| compound | space group | theory | remark | result |
|---|---|---|---|---|
| ordered W₀.₅Mo₀.₅O₃ | Pca2₁ | r2SCAN+U | - | net moment 0.00 μB/atom |
| Li₅MnO₆ | C2/m | r2SCAN+U | - | density 3.08 g/cm³; states at Fermi level 0.294 per eV per atom |
| L12 LuPt3 | Pm-3m | PBE | - | bulk modulus 183 GPa |
| RbCuSe₂ | P4/mbm | r2SCAN | - | net moment 0.00 μB/atom |
| Hg₂InF₅ | C2/m | HSE06 | - | calculated least direct gap 4.13 eV; density 6.94 g/cm³; energy above competing phases 13 meV/atom |
| WRe₂Ni₂Os | Pmma | r2SCAN | - | density 17.91 g/cm³; energy above competing phases 72 meV/atom; cohesive energy 6.76 eV/atom; states at Fermi level 0.53 per eV per atom |
| HoOBr | P4/nmm | r2SCAN+rVV10 | - | shear modulus 31 GPa; Young's modulus 75 GPa |
| Co₂OCl₂ | Fddd | r2SCAN+U+rVV10 | - | volume 16.1 Å³/atom |
| KTl2AlF6 | Fm-3m | an optimally tuned hybrid with spin-orbit coupling | - | calculated band gap 8.14 eV |
| ReCN | P6₃mc | r2SCAN | - | volume 9.3 Å³/atom |
| AuPS₄ | C2/m | r2SCAN | the crystal is unstable | energy given off on taking up O2 5.13 eV per molecule |
| Bi2NbO5Cl | Cm | HSE06+D3 | - | calculated least direct gap 4.36 eV; density 7.54 g/cm³; energy above competing phases 74 meV/atom |